Simulation summary

| Crystal | Space group | Method | Remark | Net magnetic moment [μB/atom] |
|---|---|---|---|---|
| FeO2H | Pnnm, No. 58 | GGA-PBE | - | 0.00 |
| LaCuS2 | P21/c | r²SCAN | - | 0.00 |
| La2IrO6 | P2/c | r²SCAN | - | 0.00 |
| Na2CdGeSe4 | I-42m, No. 121 | r²SCAN+rVV10 | - | 0.00 |
| intermetallic TiIrGa | P63/mmc, No. 194 | GGA-PBE | - | 0.00 |
| KTiSb | P4/nmm | r²SCAN+rVV10 | the magnetic order is undecided | 0.67 |
| sodium iron oxide NaFe2O4 | P-1, No. 2 | r²SCAN+U | - | 0.00 |
| lead platinum oxide PbPtO4 | P21/m, No. 11 | HSE | - | 0.00 |
| Cs4HgAs2 | R-3m | GGA-PBE | - | 0.00 |
| sodium palladium bromide NaPdBr4 | P21/c, No. 14 | r²SCAN+rVV10 | - | 0.00 |
| iron iridium bromide FeIrBr6 | P-31c, No. 163 | r²SCAN+U+rVV10 | - | 0.00 |
| CaCdCr4Te8 | F-43m | r²SCAN | - | 0.86 |
| TlFe(CO3)2 | R-3c, No. 167 | r²SCAN | - | 0.00 |
| intermetallic Hf3Rh4 | R-3, No. 148 | r²SCAN | - | 0.00 |
| intermetallic Sr2Pb | Fm-3m, No. 225 | r²SCAN | - | 0.00 |
| thorium aluminum germanide Th6AlGe2 | I4/mcm, No. 140 | r²SCAN | - | 0.00 |
| intermetallic TiNi6Al | P4/mmm, No. 123 | r²SCAN | the magnetic order is undecided | 0.07 |
| Cs4AuSbCl10 | I4/mmm, No. 139 | r²SCAN+rVV10 | - | 0.00 |
| Y5Fe2O12 | C2 | r²SCAN+U | - | 0.37 |
| CoWCl5 | Cmme | r²SCAN+U | - | 0.00 |
| sodium magnesium zinc phosphide Na2MgZnP2 | P-4m2, No. 115 | HSEsol | - | 0.00 |
| intermetallic LiZr2Tl | P4/mmm, No. 123 | r²SCAN | - | 0.00 |
| silver magnesium iodide Ag2MgI4 | Fd-3m, No. 227 | GGA-PBE | - | 0.00 |
| Cs2CoI4 | Pnma | r²SCAN | - | 0.00 |